Compound; Method; Remark; E_TS − E_IS, with the reactants adsorbed separately as the initial state [eV]
EtCp* + O* → cyclo[C(CH2CH3)CCHCHCH]* + OH* on Ru(10-15); RPBE//rev-vdW-DF2; -; 1.69
the reaction Ti(Cp)* + H* → Ti* + CpH* on Al-terminated Al3Ti(110); RPBE//rev-vdW-DF2; "the saddle is only one stage's, and another may be higher; DFT didn't follow the whole path"; 2.78